First-principles data

compound; system; method; remark; result
B-substituted polar orthorhombic Hf0.5Zr0.5O2 with B on 6.25% of cation sites and 1.56% of the O sites vacant to compensate it; cell and ions relaxed to zero stress, single Hf15Zr15B2O63 SQS cell, single-domain state, 1 along the long axis, 3 along P measured from the fluorite phase; PBEsol; not checked against measurements; "piezoelectric tensor component e33 -1.19 C/m2; piezoelectric tensor component e31 -0.89 C/m2; piezoelectric tensor component e32 -1.12 C/m2; piezoelectric tensor component e15 -0.04 C/m2; piezoelectric tensor component e24 0.65 C/m2"
wz-AlN with La on 8.33% of all cation sites, ordered into alternate cation layers along c; Al44La4N48 periodic cell, no epitaxial constraint, relaxed lattice, free of domain walls; r²SCAN+rVV10; not checked against measurements; "piezoelectric tensor component e33 1.27 C/m2; piezoelectric tensor component e31 -0.54 C/m2; piezoelectric tensor component e15 -0.49 C/m2; piezoelectric modulus e31,f of a laterally clamped film -0.90 C/m2"
P6_3mc AlN; single-domain (0001) epitaxial film, -2% in-plane biaxial strain; r2SCAN; not checked against measurements; "piezoelectric tensor component e33 1.13 C/m2; piezoelectric tensor component e31 -0.70 C/m2; piezoelectric tensor component e15 -0.44 C/m2; piezoelectric modulus e31,f of a laterally clamped film -0.97 C/m2"
zinc- and silicon-codoped wurtzite AlN, with 8.33% and 8.33% of cation sites occupied, respectively; (0001) film, equibiaxial strain -3%, one SQS realization (Al40Zn4Si4N48), single polarization domain; r2SCAN; not checked against measurements; "piezoelectric tensor component e33 0.87 C/m2; piezoelectric tensor component e31 -0.75 C/m2; piezoelectric tensor component e15 -0.51 C/m2; piezoelectric modulus e31,f of a laterally clamped film -0.96 C/m2"
polar orthorhombic HfO2 (space group 29) with a cation-site Ce fraction of 12.5%; Hf28Ce4O64 SQS (one configuration), (001) film, in-plane strain 0% biaxial, single domain, long axis labelled 1, polarization axis labelled 3 with its sense taken from the fluorite parent; LDA; not checked against measurements; "piezoelectric tensor component e33 -1.58 C/m2; piezoelectric tensor component e31 -1.08 C/m2; piezoelectric tensor component e32 -1.24 C/m2; piezoelectric tensor component e15 -0.07 C/m2; piezoelectric tensor component e24 0.72 C/m2"
Sm-substituted polar orthorhombic ZrO2 with Sm on 12.5% of cation sites and 3.12% of the O sites vacant to compensate it; cell and ions relaxed to zero stress, single Zr28Sm4O62 SQS cell, single-domain state, 1 along the long axis, 3 along P measured from the fluorite phase; r²SCAN+rVV10; "not checked against measurements; a more distorted form of the stress-free polar phase is lower"; "piezoelectric tensor component e33 -1.02 C/m2; piezoelectric tensor component e31 0.07 C/m2; piezoelectric tensor component e32 -1.06 C/m2; piezoelectric tensor component e15 0.04 C/m2; piezoelectric tensor component e24 0.86 C/m2"
magnesium- and titanium-codoped wurtzite AlN, with 16.7% and 16.7% of cation sites occupied, respectively; (0001) film, equibiaxial strain +1%, one SQS realization (Al32Mg8Ti8N48), single polarization domain; LDA; not checked against measurements; "piezoelectric tensor component e33 2.50 C/m2; piezoelectric tensor component e31 -0.63 C/m2; piezoelectric tensor component e15 -0.21 C/m2; piezoelectric modulus e31,f of a laterally clamped film -2.16 C/m2"
zinc- and tungsten-codoped wurtzite AlN, with 12.5% and 4.17% of cation sites occupied, respectively; σ = 0, monodomain, single SQS configuration, Al40Zn6W2N48; HSE06; not checked against measurements; "piezoelectric tensor component e33 1.54 C/m2; piezoelectric tensor component e31 -0.55 C/m2; piezoelectric tensor component e15 -0.28 C/m2; piezoelectric modulus e31,f of a laterally clamped film -1.07 C/m2"
O-doped wurtzite GaN with O on 6.25% of anion sites and charge-compensating vacancies on 2.08% of cation sites; Ga47N45O3 periodic cell, no epitaxial constraint, relaxed lattice, free of domain walls; r2SCAN; not checked against measurements; "piezoelectric tensor component e33 0.70 C/m2; piezoelectric tensor component e31 -0.44 C/m2; piezoelectric tensor component e15 -0.30 C/m2; piezoelectric modulus e31,f of a laterally clamped film -0.61 C/m2"
polar orthorhombic (Pca21) ZrO2 with Al on 6.25% of the cation sites and Ta on 6.25% of the cation sites; (001) film at -2% biaxial strain, one quasi-random Zr28Al2Ta2O64 cell, single domain, axis 1 the long one and 3 along the polarization as counted from fluorite; PBEsol; "not checked against measurements; functionals disagree widely"; piezoelectric tensor component e33 -1.00 C/m2
lithium- and silicon-codoped wurtzite AlN, with 2.08% and 4.17% of cation sites occupied, respectively; σ = 0, monodomain, single SQS configuration, Al45Si2LiN48; r2SCAN; not checked against measurements; "piezoelectric tensor component e33 1.47 C/m2; piezoelectric tensor component e31 -0.57 C/m2; piezoelectric tensor component e15 -0.30 C/m2; piezoelectric modulus e31,f of a laterally clamped film -0.98 C/m2"
polar orthorhombic (Pca21) HfO2 with Nd on 6.25% of the cation sites and compensating vacancies on 1.56% of the O sites; (111) film at +2% biaxial strain, one quasi-random Hf30Nd2O63 cell, single domain, axis 1 the long one and 3 along the polarization as counted from fluorite; LDA; not checked against measurements; "piezoelectric tensor component e33 -1.50 C/m2; piezoelectric tensor component e31 -1.92 C/m2; piezoelectric tensor component e32 -1.68 C/m2; piezoelectric tensor component e15 -0.28 C/m2; piezoelectric tensor component e24 0.72 C/m2"
o-HfO2 (Pca2₁, polar) with 3.12% of O sites vacant and uncompensated; epitaxial (111) film, 0% in-plane biaxial strain, Hf32O62 supercell, single domain, 1 = long axis, 3 = direction of P with fluorite as reference; PBEsol; not checked against measurements; "piezoelectric tensor component e33 -1.59 C/m2; piezoelectric tensor component e31 -1.36 C/m2; piezoelectric tensor component e32 -1.37 C/m2; piezoelectric tensor component e15 -0.18 C/m2; piezoelectric tensor component e24 0.70 C/m2"
polar orthorhombic (Pca21) ZrO2 with Sr on 6.25% of the cation sites and compensating vacancies on 3.12% of the O sites, with the dopants filling adjacent cation planes in turn, normal to the polar phase's c axis; stress-free, Zr30Sr2O62 cell, single domain, axis 1 the long one and 3 along the polarization as counted from fluorite; r²SCAN+rVV10; "not checked against measurements; functionals disagree widely"; piezoelectric tensor component e33 -1.30 C/m2
wurtzite GaN with Be on 18.8% of the cation sites and compensating vacancies on 6.25% of the N sites; stress-free, one quasi-random Ga39Be9N45 cell, single domain; PBEsol; not checked against measurements; "piezoelectric tensor component e33 0.73 C/m2; piezoelectric tensor component e31 -0.45 C/m2; piezoelectric tensor component e15 -0.26 C/m2; piezoelectric modulus e31,f of a laterally clamped film -0.64 C/m2"
polar orthorhombic (Pca21) HfO2 with La on 3.12% of the cation sites, Al on 3.12% of the cation sites and compensating vacancies on 1.56% of the O sites; stress-free, one quasi-random Hf30LaAlO63 cell, single domain, axis 1 the long one and 3 along the polarization as counted from fluorite; HSE06; not checked against measurements; "piezoelectric tensor component e33 -1.38 C/m2; piezoelectric tensor component e31 -1.69 C/m2; piezoelectric tensor component e32 -1.53 C/m2; piezoelectric tensor component e15 -0.28 C/m2; piezoelectric tensor component e24 0.43 C/m2"
polar orthorhombic HfO2 (space group 29) with a cation-site Ce fraction of 6.25%; Hf30Ce2O64 SQS (one configuration), (111) film, in-plane strain 0% biaxial, single domain, long axis labelled 1, polarization axis labelled 3 with its sense taken from the fluorite parent; PBEsol; not checked against measurements; "piezoelectric tensor component e33 -1.37 C/m2; piezoelectric tensor component e31 -1.49 C/m2; piezoelectric tensor component e32 -1.39 C/m2; piezoelectric tensor component e15 -0.19 C/m2; piezoelectric tensor component e24 0.69 C/m2"
polar orthorhombic (Pca21) ZrO2 with Ge on 6.25% of the cation sites; (001) film at -2% biaxial strain, one quasi-random Zr30Ge2O64 cell, single domain, axis 1 the long one and 3 along the polarization as counted from fluorite; PBEsol; not checked against measurements; "piezoelectric tensor component e33 -1.19 C/m2; piezoelectric tensor component e31 -1.30 C/m2; piezoelectric tensor component e32 -2.18 C/m2; piezoelectric tensor component e15 -0.13 C/m2; piezoelectric tensor component e24 0.98 C/m2"
polar orthorhombic (Pca21) Hf0.5Zr0.5O2 with uncompensated vacancies on 3.12% of the O sites; (111) film at -2% biaxial strain, one quasi-random Hf16Zr16O62 cell, single domain, axis 1 the long one and 3 along the polarization as counted from fluorite; r²SCAN+rVV10; not checked against measurements; "piezoelectric tensor component e33 -2.40 C/m2; piezoelectric tensor component e31 -1.17 C/m2; piezoelectric tensor component e32 -1.72 C/m2; piezoelectric tensor component e15 -0.16 C/m2; piezoelectric tensor component e24 0.70 C/m2"
o-ZrO2 (Pca2₁, polar) with 1.56% of O sites vacant and uncompensated; epitaxial (111) film, 0% in-plane biaxial strain, Zr32O63 supercell, single domain, 1 = long axis, 3 = direction of P with fluorite as reference; PBEsol; not checked against measurements; "piezoelectric tensor component e33 -1.73 C/m2; piezoelectric tensor component e31 -1.44 C/m2; piezoelectric tensor component e32 -1.76 C/m2; piezoelectric tensor component e15 -0.23 C/m2; piezoelectric tensor component e24 0.77 C/m2"
magnesium- and zirconium-codoped wurtzite GaN, with 16.7% and 16.7% of cation sites occupied, respectively; (0001) film, equibiaxial strain -2%, one SQS realization (Ga32Mg8Zr8N48), single polarization domain; LDA; not checked against measurements; "piezoelectric tensor component e33 1.37 C/m2; piezoelectric tensor component e31 -0.65 C/m2; piezoelectric tensor component e15 -0.45 C/m2; piezoelectric modulus e31,f of a laterally clamped film -1.24 C/m2"
zinc- and silicon-codoped wurtzite GaN, with 8.33% and 8.33% of cation sites occupied, respectively; (0001) film, equibiaxial strain -2%, one SQS realization (Ga40Zn4Si4N48), single polarization domain; PBEsol; not checked against measurements; "piezoelectric tensor component e33 0.49 C/m2; piezoelectric tensor component e31 -0.65 C/m2; piezoelectric tensor component e15 -0.39 C/m2; piezoelectric modulus e31,f of a laterally clamped film -0.77 C/m2"
polar o-phase of ZrO2 (Pca2₁); coherently strained (101) film, +1% biaxial, single ferroelectric domain, 1-axis long, 3-axis parallel to the fluorite-referenced polarization; r²SCAN+rVV10; not checked against measurements; "piezoelectric tensor component e33 -1.60 C/m2; piezoelectric tensor component e31 -1.94 C/m2; piezoelectric tensor component e32 -1.83 C/m2; piezoelectric tensor component e15 -0.28 C/m2; piezoelectric tensor component e24 0.76 C/m2"
O-doped wurtzite Ga0.75Sc0.25N with O on 6.25% of anion sites and charge-compensating vacancies on 2.08% of cation sites; σ = 0, monodomain, single SQS configuration, Ga35Sc12N45O3; r²SCAN+rVV10; not checked against measurements; "piezoelectric tensor component e33 1.53 C/m2; piezoelectric tensor component e31 -0.59 C/m2; piezoelectric tensor component e15 -0.29 C/m2; piezoelectric modulus e31,f of a laterally clamped film -1.30 C/m2"